Calculated properties

DFT (r2SCAN) run on a-InGaZnO₄ obtained at a quenching rate of 3 K ps⁻¹, O atom (bonded to 1 In and 3 Zn; 3.67 Å from the defect) at an O vacancy (charge +2; the missing O was bonded to 2 Ga and 2 Zn; nearest metals Ga at 2.1 Å, Zn at 2.2 Å, Zn at 2.3 Å, Ga at 2.4 Å and In at 3.4 Å) (remark: such values missed their lab check; a learned potential made the glass) finished: ¹⁷O NMR quadrupolar coupling parameter C_Q = 1.15 MHz, electric-field-gradient (EFG) asymmetry η = 0.82
r²SCAN+rVV10 run on amorphous SrTiO₃ network, reaction Sr-O + HF → Sr-F + H-O of one molecule with one Sr-O bond, one Sr–O bond (2.66 Å, chosen for a low saddle-point energy), Sr under attack 7-fold coordinated by O, leaving O shared by 1 Ti and 3 Sr at 81°, 107° and 136° to the bond (remark: a learned potential made the glass; other bonds change too; the molecule falls apart with no barrier; the attacked bond doesn't fully break) finished: ΔE_ZPE for the reaction (starting from the free gas and the empty glass) = 0.08 eV
DFT (r2SCAN) run on Mn substituting for Co at the Σ5 (310)[001] symmetric tilt grain boundary in fluorite CoSi2, substituting for Co 1.1 Å from the boundary plane, one solute atom per 0.89 nm² (remark: not checked against measurements) finished: bulk-to-segregation-site energy difference for the solute, substitutional in bulk CoSi₂ as reference (negative = exothermic segregation) = -0.61 eV
transition-state theory on r²SCAN+rVV10 run on amorphous ZnSnO3, reaction Sn-O + H2 → Sn-H + H-O of one molecule with one Sn-O bond, at one 1.96 Å bond picked for a low transition state, with the attacked Sn bonded to 5 O, and the leaving O to 2 Zn and 1 Sn at angles of 104° and 124° to the bond (remark: not checked against measurements; a learned potential made the glass; may be several orders of magnitude too high; the search is unsure in glasses with a metal; reducing the cations instead may be far more favourable; the attacked bond doesn't fully break; a higher saddle may lie on the way; no tunnelling or back reaction) finished: log10 of the rate constant in s⁻¹ from the pre-reaction complex at 25 °C = 7.1
DD-r²SCAN run on CdTe, point defect Sb_Cd, total spin moment of 1 μB in the +2 charge state and 0 μB in the +1 charge state finished: (1+/2+) double donor level above the valence band = 0.18 eV, (1+/2+) double donor level below the conduction band = 1.62 eV
RPBE//rev-vdW-DF2 run on WCl₆* → WCl₅* + Cl* on tetragonal WSi₂(112), Si-terminated, 4.8 CH₃ nm⁻² precoverage, 1.24 nm² of surface per periodic cell (remark: an adsorbed state may be short-lived; the barrier may be too high, as the path starts above the reactants' lowest state; the layer rearranges into a higher form than its reference, and a lower one may exist) finished: activation energy of the reverse reaction from the separately adsorbed products = 0.48 eV
r²SCAN ΔSCF run on monoclinic Ga₂O₃, nearest-neighbor Hᵢ–Ca_Ga pair, charge 0, on the Ga site with 6 O at 1.94 to 2.07 Å, atom: O with 2 Ga at 1.79 to 1.80 Å and 1 Ca at 2.15 Å, 2.2 Å from the defect (remark: such values missed their lab check) finished: O 1s binding energy shift with respect to the corresponding site in the pristine bulk = -0.73 eV, O 1s core-level shift with respect to the site-averaged pristine bulk value = -0.61 eV, O 1s BE shift due to initial-state effects, relative to the same lattice site in the pristine bulk = -0.86 eV, final-state contribution to the O 1s core-level shift relative to the same site in the perfect crystal = 0.13 eV
optB88-vdW//rev-vdW-DF2 run on adlayer of vtms on Al/Cu-terminated η2-CuAl(001) (axes b < c < a), 1.48 nm² cell, vtms: vinyltrimethylsilane, SiC5H12 (remark: not checked against measurements; the surface itself rearranges; a forced packing, past saturation) finished: coverage-averaged adsorption energy at 3.4/nm², per adsorbate, negative when stable = -0.98 eV
(RPA+rSE)@PBEsol//r²SCAN+rVV10 run on 4H-SiC(0001̄) with one H on each top C atom, after adsorbing 2.0 HF per nm², reaction HF(g) → HF(surface, split or whole), simulation cell with a 0.98 nm² cross-section parallel to the surface (remark: r2SCAN+rVV10 missed its lab check on metals; a rebuilt layer, which a real surface needn't reach; on the hexagonally stacked one of this polytype's two terraces) finished: mean energy change of the reaction on going from zero to this coverage = -0.90 eV
rev-vdW-DF2 run on CH₃OH(ads) → CH₂OH(ads) + H(ads) on the Rh(100) surface (remark: this method missed its lab check) finished: reaction barrier measured from the adsorbed reactant = 0.48 eV, apparent activation energy relative to the gas-phase reactant = -0.19 eV
DD-PBE0 on HSE06 geometries run on HfZrO4 (Pc), Sr on Hf's site next to Ti on Hf's site, polar orthorhombic phase, Hf and Zr in alternate (001) planes, charge -1, spin 1/2, about C1 symmetry, nucleus: Zr with 7 O at 2.02 to 2.30 Å, 3.97 Å from the atom with the most spin (remark: this charge is never the stable one; the isotropic part lacks core polarization) finished: ⁹¹Zr anisotropic hyperfine coupling constant b (A∥ = a + 2b) = -5.42 MHz
hybrid DFT (HSE06) run on AlN, nearest-neighbor Va_Al–S_N pair, charge 0, spin 1, about Cs symmetry, nucleus: N with 4 Al at 1.89 to 1.90 Å, 2.9 Å from the atom with the most spin, mean of 2 alike, the higher in isotropic coupling's size of 2 such finished: smallest-magnitude principal value of the ¹⁴N hyperfine tensor = 0.94 MHz, ¹⁴N HFC principal value A_ii (second largest in magnitude) = 0.95 MHz, A(¹⁴N) principal value (largest in magnitude) = 4.30 MHz, part of the ¹⁴N hyperfine constant a_iso due to core-electron spin polarization = -1.02 MHz
r²SCAN+rVV10 run on lanthanum-doped HfO₂, antipolar orthorhombic phase (Pbca), 12.5% of cation sites doped, 3.12% of oxygen sites vacant as compensation, epitaxially strained to the (111) plane of the polar phase at +2% biaxial strain, in its own lowest-energy orientation, single Hf₂₈La₄O₆₂ SQS finished: La effective coordination number = 7.2, average bond length l_av of La = 2.442 angstrom, Hf effective coordination number = 6.4, average bond length l_av of Hf = 2.137 angstrom, O effective coordination number = 3.2, average bond length l_av of O = 2.150 angstrom
HSE06-D3(BJ)//r²SCAN+rVV10 with a ωB97M-V cluster correction run on α-cristobalite SiO₂(101) slab with 4.9 single Si–OH groups per square nanometer of surface, reaction O-Si(SiCl3)(OH)2* + H2O → O-Si(OH)3* + SiHCl3 (co-reactant's ligand exchange; following O-H* + Si2Cl6 → O-Si(SiCl3)Cl2* + HCl and then O-Si(SiCl3)Cl2* + H2O → O-Si(SiCl3)Cl(OH)* + HCl and then O-Si(SiCl3)Cl(OH)* + H2O → O-Si(SiCl3)(OH)2* + HCl; the grafted Si is bonded to one O of the surface; SiCl3 = trichlorosilyl), calculated in a cell of 1.63 square nanometers (remark: not checked against measurements) finished: adsorption energy E_ads of the reactant (negative = exothermic) = -0.77 eV, reaction energy after byproduct desorption, relative to the separated reactants = -1.01 eV, reaction energy ΔE_r before product desorption, referenced to the separated reactants = -1.63 eV, energy change on desorption of the product molecule (adsorbed → gas) = 0.62 eV
HSE06-D3(BJ)//r²SCAN+rVV10 run on bare (110)-oriented In₀.₅Ga₀.₅As substrate, etch step HCl(g) → Cl (on 1 In) + H (on 1 As) (HCl splitting its H-Cl bond, starting over In and As), computational cell spanning 1.46 nm² in the surface plane (remark: its k-points omit Γ, so the gap may be too wide; the alloy is an ordered stand-in) finished: computed gap between the highest occupied and lowest unoccupied levels of the thin slab before reaction, including surface states = 1.97 eV, E_HOMO − E_vac of the slab before reaction = -5.53 eV, lowest unoccupied orbital energy of the initial slab on the absolute vacuum scale = -3.56 eV, computed energy gap E_g of the thin slab with its surface states after reaction, before product desorption = 2.00 eV
optB88-vdW on rev-vdW-DF2 geometries run on anatase-type TiO₂ with a clean exposed (101) plane, ordered monolayer of the carboxylic acid C12H24O3 (R-COOH → RCOO* + H*, R = 11-hydroxyundecyl, H* on a surface anion) (remark: not checked against measurements; a small difference, which magnifies errors) finished: energy change per molecule added on taking the packing density from 2.58 to 3.45 per nm² (negative if energy is released) = -2.5 eV, energy change per molecule added on taking the packing density from 3.45 to 5.17 per nm² (negative if energy is released) = -2.9 eV
r²SCAN+rVV10 run on surface-hydroxylated m-HfO₂(1̄11) (2.3 OH_t and 2.3 OH_br per nm²), Mo atom (bonded to 4 N, and to 2 O of the surface) of intact adsorbed Mo(NtBu)2(NMe2)2, surface coverage 0.57 nm⁻² finished: min. Mo-N bond distance = 1.74 angstrom, d_max(Mo–N) = 2.17 angstrom, adsorbate–surface Mo–O bond length = 2.43 angstrom, vertical offset Δz from the highest non-H atom of the pre-adsorption surface = 1.2 angstrom
harmonic transition-state theory on optB88-vdW//rev-vdW-DF2 run on splitting of CH₃CH* into CH₃* and CH* on the Ni₂Al₃(101̄1) surface with aluminum as the outermost layer (remark: the same calculation in rev-vdW-DF2 missed its lab check on barriers) finished: lg(k_fwd/s⁻¹) at 200 °C = -2.2, lg(k_fwd/s⁻¹) at 300 °C = 0.6, lg(k_fwd/s⁻¹) at 400 °C = 2.6, log10 k_b (s⁻¹ per site, unit coverages) at 300 °C = -10.0
r²SCAN+rVV10 run on Ruddlesden-Popper Sr₅Ti₄O₁₃ with 1 La and 1 Na substituting for Sr per 2 formula units, most stable of the configurations tested, unstressed, P1 space group (remark: not checked against measurements) finished: mean distance between strontium and its coordinating neighbours = 2.698 angstrom, shortest bond distance involving strontium = 2.426 angstrom, effective coordination number (ECoN) of Sr = 10.2, largest Sr displacement magnitude u_max from ideal positions = 0.17 angstrom, mean distance between lanthanum and its coordinating neighbours = 2.661 angstrom, shortest bond distance involving lanthanum = 2.495 angstrom
DFT (r2SCAN) run on near-interfacial O_i defect in an a-HfO₂/a-In₃GaZn₂O₈ stack, depth 0.5 Å in a-In₃GaZn₂O₈ from interface 2, q = 0: 1 Hf, 1 O and 2 Zn neighbours, q = -2: 2 Hf and 1 Zn neighbours (remark: one site in one model; the glass itself may hold the carrier; includes a wider rearrangement of the stack; the defect moves or rebonds away from this site; the same calculation in HSE06 missed its lab check) finished: E(0/-2) − E_V, with E_V of amorphous In₃GaZn₂O₈ = 0.71 eV
HISS run on C (Fd3̄m), point defect Na_C, total spin moment of 3 μB in the 0 charge state and 2 μB in the -1 charge state (remark: the spin is unsure; this method missed its lab check) finished: (1-/0) acceptor level above the valence band = 3.64 eV, (1-/0) acceptor level below the conduction band = 2.38 eV
HSE06 ΔSCF on r²SCAN+rVV10 geometries run on bare (100) face of MgO, C atom (bonded to 3 H and C; one of 2 alike) of intact adsorbed iPrOH, surface coverage 0.71 nm⁻² (remark: not checked against measurements) finished: C 1s XPS binding-energy shift relative to C bonded to 3 H and C in gaseous propan-2-ol, mean over 2 such atoms = -0.82 eV
DFT (r2SCAN) run on monoclinic ZrO₂ (P2₁/c), nearest-neighbor Mg_Zr–Cl_O pair, O site (3 × Zr, 2.05–2.16 Å), q = -1 (remark: such values missed their lab check) finished: ΔE_B(O 1s) relative to the perfect crystal (initial state, mean of 2 atoms 2.2 Å from the defect centre) = -0.64 eV, initial-state O 1s core-level shift ΔE_B with respect to the perfect crystal for the atom at 2.4 Å from the defect centre = -0.67 eV, initial-state O 1s core-level shift ΔE_B with respect to the perfect crystal for the atom at 2.6 Å from the defect centre = -0.66 eV, initial-state O 1s core-level shift ΔE_B with respect to the perfect crystal for the atom at 2.7 Å from the defect centre = -0.55 eV, initial-state O 1s core-level shift ΔE_B with respect to the perfect crystal for the atom at 3.1 Å from the defect centre = -0.37 eV, initial-state O 1s core-level shift ΔE_B with respect to the perfect crystal for the atom at 3.4 Å from the defect centre = -0.06 eV
rev-vdW-DF2 run on NO adsorbate on Ru(0001) predosed with 1.3 dmbd per square nanometre, 1.59 nm² cell, dmbd: 2,3-dimethylbutadiene finished: closest N(ads)–Ru(surf) contact = 2.03 angstrom, N–O bond length in the adsorbate = 1.24 angstrom
DFT (r2SCAN) run on non-crystalline In–Ga–Zn oxide with [In]:[Ga]:[Zn] = 3:2:1, Ga atom (bonded to 4 O; 2.57 Å from the defect) at interstitial H (charge +1; as a hydroxyl; nearest metals Ga at 2.4 Å, Ga at 2.6 Å, Ga at 2.6 Å, In at 2.6 Å and In at 2.9 Å) (remark: not checked against measurements; a learned potential made the glass; without the cell's charged background, about 0.2 eV higher per unit of positive charge; with the core hole its sign may differ) finished: Ga 1s BE shift (initial state only) vs. mean Ga BE of the defect-free film = 0.18 eV, initial-state Ga 1s core-level shift (CLS) from the same atom's binding energy in the pristine structure = 0.17 eV
DFT (r2SCAN) run on c-In₂O₃, nearest-neighbor F_O–C_O pair, charge +1, C1 symmetry, atom: the defect's F, with 4 In as neighbours finished: largest eigenvalue of the on-site force-constant matrix (all other atoms held fixed) = 11.1 eV/Å², on-site force constant along the intermediate principal axis (all other atoms fixed) = 3.58 eV/Å², self-force constant along the softest principal axis with the rest of the lattice frozen = 2.99 eV/Å²
r²SCAN+rVV10//rev-vdW-DF2 run on the reaction Ni(CH3N(CH3)CH2CHN(CH3)CH3)* → Ni* + CH3N(CH3)CH2CHN(CH3)CH3* on Al-terminated NiAl(100) (remark: this method puts whole depositions too far uphill) finished: ΔE_rxn (species adsorbed separately) = 0.12 eV
PW6B95-D3(BJ)//ωB97X-D3(BJ) run on gas-phase proton-transfer reaction WCl₆ + H₂O₂ → W(OOH)Cl₅ + HCl (remark: the same calculation in ωB97M-V missed its lab check on transition metals' reaction enthalpies) finished: 298 K reaction enthalpy = -22.5 kJ/mol
DFT (r2SCAN) run on cubic Sc₂O₃, migration of the Fe_Sc–Va_Sc pair, path: the lowest for long-range travel, charge -3 (remark: a rival form or path lies close; the supercell may bias an open shell's anisotropy; not checked against measurements) finished: rate of change of the diffusion barrier with equibiaxial tensile strain in the (001) plane, lowest value over orientations = -39 meV/%, strain derivative of the migration barrier for biaxial strain in the (001) plane (tensile positive), maximum over orientations = 128 meV/%, smallest signed change in migration barrier per unit tensile strain over all orientations, uniaxial stress along [110] = -60 meV/%, maximum strain derivative of the migration barrier over orientations, uniaxial stress along [110] (tensile strain positive) = 94 meV/%
r²SCAN on HSE06 geometries run on GaN, nearest-neighbor Sc_Ga–Li_Ga pair, charge -1, spin 1/2, about C1 symmetry, nucleus: Sc with 4 N at 1.99 to 2.11 Å, part of the defect, 4.65 Å from the atom with the most spin (remark: not checked against measurements; the sign means little, as η is near 1) finished: e²qQ/h of ⁴⁵Sc = 13.4 MHz
G0W0@ωB97X-D3(BJ)//ωB97X-D3(BJ) run on gaseous PdCl2(PMe3), name: dichloro(trimethylphosphine)palladium (remark: not checked against measurements) finished: vertical ionization energy from occupied level 19 (counted from the HOMO, degenerate levels as one) = 23.5 eV, vertical ionization energy from occupied level 20 (counted from the HOMO, degenerate levels as one) = 25.7 eV
r²SCAN+rVV10 run on (100)-oriented Si₀.₅Ge₀.₅ with a 2×1 surface whose dimer atoms each carry one H, etch step (*Ge)(*Si)(*SiH)GeH + HF(g) → (*Ge)(*SiH)GeHF + *SiH (HF breaking the Ge-Si back bond), initial Ge coordination: H 1.54, Si 2.40, Si 2.46, Ge 2.44 Å, 2.40 Å bond broken, cell area 1.22 nm² (remark: its k-points omit Γ, so the gap may be too wide; one random arrangement of the alloy) finished: E_HOMO − E_vac of the slab before reaction = -5.06 eV, lowest unoccupied orbital energy of the initial slab on the absolute vacuum scale = -3.38 eV